Computed values

Formula; Space group; System; Method; Remark; Result; expt.
CdSnI3Br; Cm, no. 8; -; rev-vdW-DF2; -; "density 5.186 g/cm³; mean distance to the nearest neighbour 2.968 Å; lattice constant a 13.88 Å; lattice constant b 4.302 Å; lattice constant c 7.558 Å; β of the conventional cell 101.0 °"; -
niobium-three-tin (Nb3Sn); Pm-3m, no. 221; (1 1 1) slab, film 4.8 angstroms in thickness; DFT (PBEsol); -; "mean distance to the nearest neighbour 2.748 Å; distance between the film's outermost nuclei 3.233 Å; shortest distance between two atoms 2.661 Å"; -
TaNb3S8; -; nanosheet; SevenNet-l3i5 (machine-learned potential); doubtful: the cell and its end members may not have kept one structure; energy of mixing from TaS2 and NbS2 as such sheets -1.954 meV/atom; -
FeNiTlS2; I-4m2, no. 119; -; DFT (PBE); not the ground state; "density of states within about 0.2 eV of the Fermi level 0.577 states/eV per atom; spin polarisation near the Fermi level 44.72 %; largest spin moment on one atom 1.630 μB"; -
w-BN; P63mc; (10-10) surface, 11.0 Å film; r2SCAN meta-GGA; -; "mean distance to the nearest neighbour 1.508 Å; distance between the film's outermost nuclei 9.442 Å; shortest distance between two atoms 1.388 Å"; -
In3AlGaP5; Cm, no. 8; -; DFT (PBEsol); -; shortest distance between two atoms 2.356 Å; -
Na2ZnGeO4; C2/m, no. 12; point defect Ga_Zn, 1 out of 4; BLYP; doubtful: it includes the strain energy of another functional's geometry; substitution energy 0.47 eV; -
wurtzite ZnS; P63mc; (10-10) surface, 13.0 Å film; HSE06 hybrid DFT; -; calculated band gap 3.64 eV; bulk ZnS (2H, P63mc): band gap = 3.91 eV (2 K, gap at Gamma)